First-principles data

At the PBEsol ΔSCF on r2SCAN geometries level, La on Hf's site next to a vacancy of O in monoclinic HfO2 (P21/c) (charge -1, on the O site with 3 Hf at 2.04 to 2.14 Å, atom: Hf with 6 O at 2.03 to 2.28 Å, 2.2 Å from the defect) (remark: such values missed their lab check, which had only other elements; the frozen core may make Hf's shifts 10 to 20% too large) shows a Hf 4f BE shift vs. pristine crystal of -1.03 eV.

At the PBEsol ΔSCF on HSE06 geometries level, a Hf atom (bonded to 5 O at 1.94 to 2.21 Å; 2.7 Å from the defect's centre; 1.3 Å into the monoclinic HfO2 from the interface) at interstitial H (charge +1; 0.5 Å into the amorphous SiO2 from the interface) in a stack of monoclinic HfO2(001) on amorphous SiO2 (remark: atoms' shifts narrowly missed their lab check; one small model of the interface; the frozen core made Hf's shifts 21% too large in test molecules) shows a Hf 4f binding energy shift with respect to the same atom without the defect of 0.93 eV, an initial-state component of the Hf 4f CLS vs. the same atom in the defect-free cell of 0.93 eV and a core-hole screening contribution to the Hf 4f shift with respect to the same atom in the absence of the defect of 0.00 eV.

According to PBEsol ΔSCF on HSE06 geometries, a Hf atom (bonded to 1 H at 1.98 Å and 6 O at 2.03 to 2.30 Å; bonded to the added H; 5.7 Å into the amorphous HfO2 from the other interface) at interstitial H (charge -1; 4.2 Å into the amorphous HfO2 from the interface) in a stack of non-crystalline HfO$_{2}$ layer over a non-crystalline Al$_{2}$O$_{3}$ underlayer (remark: atoms' shifts narrowly missed their lab check; one small model of the interface; includes a wider rearrangement of the stack; the frozen core made Hf's shifts 21% too large in test molecules) has a Hf 4f chemical shift from the average binding energy in the bulk-like region of the amorphous HfO$_{2}$ in the absence of the defect of -0.52 eV, an initial-state contribution to the Hf 4f core-level shift relative to the mean line position inside defect-free amorphous HfO$_{2}$ of -0.49 eV and a screening contribution to the Hf 4f binding-energy shift with respect to the average inside the a-HfO$_{2}$ without the defect of -0.03 eV.

At the HSE06 ΔSCF on HSE06+D3(BJ) geometries level, a Hf atom (bonded to 5 O at 1.90 to 2.12 Å; 2.2 Å from the defect's centre; 5.2 Å into the amorphous HfO2 from the interface) at an O vacancy (charge +2; 3.1 Å into the amorphous HfO2 from the interface) in a stack of single-layer MoS$_{2}$ with an amorphous HfO$_{2}$ overlayer (remark: atoms' shifts narrowly missed their lab check; one small model of the interface; the frozen core made Hf's shifts 21% too large in test molecules) shows a Hf 4f binding energy shift with respect to the same atom without the defect of 0.85 eV.